First-principles data

Cs₂WO₂F₄ (C2/c)
functional: HSE
calculated bandgap: 5.79 eV